Computed values

Calculations on Mg2Ta2O7 (space group Fd-3m, cubic) with DFT-r2SCAN yield an average electron effective mass of 0.53 m_e. With SG4, we obtain for LaYO2H2 (space group P-4m2, tetragonal) (superlattice with a 1 + 1 repeat) an average electron effective mass of 0.60 m_e. Calculations on H2InBr5 (space group P1, triclinic) with rVV10 yield an average electron effective mass of 0.52 m_e. Calculations on Na2Ag3F4Br (space group Cm) with DFT-PBEsol yield an average electron effective mass of 0.44 m_e. With DFT-PBEsol, we obtain for HgGaAlSeTe3 (space group P1, triclinic) (remark: doubtful) an average electron effective mass of 0.12 m_e. Calculations on YSc3Al2N6 (space group P2/m, monoclinic) with WC (remark: doubtful: the gap is so narrow that the bands may be inverted) yield an average electron effective mass of 0.19 m_e. With DFT (LDA), we obtain for ScInAl2N4 (space group R3m, rhombohedral) an average electron effective mass of 0.56 m_e. Calculations on AlGa3SnAs2Se (space group Cm, monoclinic) with DFT-r2SCAN yield an average electron effective mass of 0.07 m_e.